{"formula": "tantala", "sg": "Pmmn", "case": "ε_biax = -1% in the (001) plane", "xc": "DFT (PBE)", "maximum first-shell bond length around tantalum [Å]": 2.202, "(001) out-of-plane strain [%]": 0.624}